First-principles data

[RPBE//r²SCAN+rVV10] bare α-Al2O3(0001), reaction AlCl3* + pyridine(g) → AlCl3(py)* (py = pyridine) at a top Al atom (originally bonded to 3 O), 1.37 nm² cell (remark: not checked against measurements; a state may be metastable): ligand-uptake reaction energy = 1.92 eV
[RPBE//r²SCAN+rVV10] amorphous HfO₂ with 6.7 F/nm², reaction HfH2* + F* + H2(g) → HfH3* + HF(g) at a top Hf atom (originally bonded to 5 F and 1 O), cell area 1.19 nm² (remark: not checked against measurements; one patch of a glass that a learned potential made; the surface is metastable, as it has a lower form): ligand-uptake reaction energy = 1.76 eV
[rev-vdW-DF2//r²SCAN+rVV10] amorphous AlF₃, reaction Al* + F* + HCOOH(g) → Al(HCOO)* + HF(g) at a top Al atom (originally bonded to 5 F), cell area 1.39 nm² (remark: not checked against measurements; one site of one small amorphous model): ligand-uptake reaction energy = -0.37 eV
[HSE06-D3(BJ)//r²SCAN+rVV10] HfF₄ surface with (100) orientation, reaction Hf(hfac)* + F* + Hhfac(g) → Hf(hfac)2* + HF(g) at a top Hf atom (originally bonded to 6 F), cell area 1.52 nm² (remark: not checked against measurements; a state may be metastable; crowded by its periodic images): ligand-uptake reaction energy = 0.13 eV
[rev-vdW-DF2//r²SCAN+rVV10] InF₃ surface with (011̄2) orientation, reaction In(C2H5)2* + F* + C2H6(g) → In(C2H5)3* + HF(g) at a top In atom (originally bonded to 6 F), cell area 1.17 nm² (remark: not checked against measurements; a ligand is more a radical than an anion; a state may be metastable; electrons also move or pair; its electronic state is in doubt): ligand-uptake reaction energy = 2.84 eV
[RPBE//r²SCAN+rVV10] HfF4(100) with one added HfF4 unit, reaction HfBr* + F* + HBr(g) → HfBr2* + HF(g) at the added Hf atom (originally bonded to 6 F), 1.52 nm² cell (remark: not checked against measurements): ligand-uptake reaction energy = 0.34 eV
[HSE06-D3(BJ)//r²SCAN+rVV10] fluorinated β-phase Ga₂O₃(010) with 11.6 F per square nanometre, reaction Ga(hfac)2* + F* + Hhfac(g) → Ga(hfac)3* + HF(g) at a top Ga atom (originally bonded to 3 F and 2 O), cell area 1.37 nm² (remark: not checked against measurements; a state may be metastable; crowded by its periodic images; the surface is metastable, as it has a lower form): ligand-uptake reaction energy = 0.89 eV
[r²SCAN+rVV10] fluorinated m-ZrO₂(1̄11), F areal density 18.0 × 10¹⁴ cm⁻², reaction Zr* + F* + SiH4(g) → ZrH* + SiH3F(g) at a top Zr atom (originally bonded to already come out onto the surface, 6.4 Å from its site, and has 6 F), on a reconstructed surface, cell area 1.33 nm² (remark: not checked against measurements; includes a rearrangement of the surface; the surface has many rebuilt forms, and lower ones may exist; the surface is metastable, as it has a lower form): ligand-uptake reaction energy = 0.89 eV
[ωB97M-V//r²SCAN+rVV10] clean SnO₂(110) (rutile), reaction Sn* + CH3COOH(g) → Sn(CH3COO)* + H* (on O) at a top Sn atom (originally bonded to 5 O), cell area 1.29 nm² (remark: not checked against measurements; sensitive to the slab's thickness): ligand-uptake reaction energy = -3.30 eV
[rev-vdW-DF2//r²SCAN+rVV10] fluorinated m-ZrO₂(1̄11), F areal density 18.0 × 10¹⁴ cm⁻², reaction Zr(OCH3)* + F* + Si(CH3)3(OCH3)(g) → Zr(OCH3)2* + SiF(CH3)3(g) at a top Zr atom (originally bonded to already come out onto the surface, 6.4 Å from its site, and has 6 F), on a reconstructed surface, cell area 1.33 nm² (remark: not checked against measurements; includes a rearrangement of the surface; the surface has many rebuilt forms, and lower ones may exist; the surface is metastable, as it has a lower form): ligand-uptake reaction energy = -0.53 eV
[rev-vdW-DF2//r²SCAN+rVV10] GaF3(01-12) at its fivefold site, reaction Ga(Me2amd)* + F* + H(Me2amd)(g) → Ga(Me2amd)2* + HF(g) (Me2amd = N,N'-dimethylacetamidinate) at a top Ga atom (originally bonded to 5 F), 2.01 nm² cell (remark: not checked against measurements; a state may be metastable): ligand-uptake reaction energy = 0.73 eV
[HSE06-D3(BJ)//r²SCAN+rVV10] LaF3(0001), reaction La(HCOO)2* + F* + HCOOH(g) → La(HCOO)3* + HF(g) at a top La atom (originally bonded to 9 F), 1.33 nm² cell (remark: not checked against measurements): ligand-uptake reaction energy = -0.07 eV
[rev-vdW-DF2//r²SCAN+rVV10] CuCl₂ surface with (001) orientation, reaction CuH* + Cl* + H2(g) → CuH2* + HCl(g) at a top Cu atom (originally bonded to 4 Cl), cell area 1.67 nm² (remark: not checked against measurements; a lower magnetic state may exist; a state may be metastable; an electron also moves, which the equation doesn't show; electrons also move or pair; includes a rearrangement of the surface; its electronic state is in doubt): ligand-uptake reaction energy = 0.23 eV
[HSE06-D3(BJ)//r²SCAN+rVV10] clean w-ZnO(101̄0), reaction ZnCl2* + N2H4(g) → ZnCl2(N2H4)* at a top Zn atom (originally bonded to 3 O), cell area 1.34 nm² (remark: not checked against measurements; a state may be metastable): ligand-uptake reaction energy = -1.78 eV
[r²SCAN+rVV10] amorphous AlOF, reaction Al* + F* + Hhfac(g) → Al(hfac)* + HF(g) at a top Al atom (originally bonded to 4 F and 2 O), on a reconstructed surface, cell area 1.39 nm² (remark: not checked against measurements; a state may be metastable; one site of one small amorphous model): ligand-uptake reaction energy = -0.35 eV
[RPBE//r²SCAN+rVV10] ZnF₂ surface with (110) orientation, reaction Zn* + F* + Hacac(g) → Zn(acac)* + HF(g) at a top Zn atom (originally bonded to 5 F), cell area 1.65 nm² (remark: not checked against measurements): ligand-uptake reaction energy = 0.48 eV